DFT results

* atomic O adsorbed on Ru(10-15) precovered with 1.2 dmpd per nm², 1.69 nm² cell, dmpd: 2,4-dimethylpentadienyl: RPBE//rev-vdW-DF2 (remark: the same calculation in rev-vdW-DF2 missed its lab check on clean surfaces; the clean surface's cell may differ in width) coverage-induced change in adsorption energy from the clean surface (positive if weaker) -0.04 eV
* CH3O* on Rh(111) at an acac precoverage of 1.3 nm⁻², 1.57 nm² cell, acac: acetylacetonate: rev-vdW-DF2 (remark: this method missed its lab check on clean surfaces; the clean surface's cell may differ in width) coverage-induced change in adsorption energy from the clean surface (positive if weaker) -0.02 eV
* SiH2I2 adsorbed on Co/Si-terminated CoSi(100) precovered with 1.9 (Cp) per nm², 1.56 nm² cell: r2SCAN+rVV10//rev-vdW-DF2 (remark: the same calculation in rev-vdW-DF2 missed its lab check on clean surfaces; it may split as it lands; an adsorbate has partly split; an adsorbed state may be short-lived; the slab's lower magnetic state isn't used; the clean surface's cell may differ in width) coverage-induced change in adsorption energy from the clean surface (positive if weaker) 0.02 eV
* Al(CH3)3 adsorbed on Mo(321) precovered with 1.8 acac per nm², 1.67 nm² cell, acac: acetylacetonate: rev-vdW-DF2 (remark: this method missed its lab check on clean surfaces; an adsorbed state may be short-lived; it may split as it lands; the layer has a lower arrangement that the search missed; the clean surface's cell may differ in width) coverage-induced change in adsorption energy from the clean surface (positive if weaker) 0.36 eV
* Ir(CH2CHCHCH2)Cp adsorbed on Ir(111) precovered with 1.9 (Cp) per nm², 1.61 nm² cell: r2SCAN+rVV10//rev-vdW-DF2 (remark: the same calculation in rev-vdW-DF2 missed its lab check on clean surfaces; the layer has a lower arrangement that the search missed; it binds differently on the clean surface) coverage-induced change in adsorption energy from the clean surface (positive if weaker) 0.23 eV
* atomic Cl adsorbed on Si-terminated CoSi2(111) precovered with 3.4 (EtCp) per nm², 1.49 nm² cell: optB88-vdW//rev-vdW-DF2 (remark: the same calculation in rev-vdW-DF2 missed its lab check on clean surfaces; the layer rearranges into a lower form than its reference; the clean surface's cell may differ in width) coverage-induced change in adsorption energy from the clean surface (positive if weaker) 0.22 eV